B2 VRu in Pm-3m, +3% uniaxial strain along [111] by HISS → calculated electronic band gap 0.00 eV; vs measured: unstrained VRu (CsCl type, Pm-3m): band gap = 0 eV (a metal, no gap)
LiTaPtZn in F-43m by evGW0@PBEsol → calculated electronic band gap 1.40 eV
Bi2As2STe5 in R3m by HISS → calculated electronic band gap 0.81 eV
BaCaAs2 in P-6m2 by SCAN → calculated electronic band gap 0.19 eV
Ga2Al2S2TeSe3 in P1 by DD-RSH-CAM → calculated electronic band gap 3.36 eV
ZrTi3S8 in P1 by HSE06 → calculated electronic band gap 0.98 eV
tetragonal Ti3MoWAl in I4/mmm by HSEsol → calculated electronic band gap 0.00 eV
orthorhombic AlBN2 in Pmn21, -1.5% biaxial strain in (001), no Poisson relaxation by HSE06 → calculated electronic band gap 5.79 eV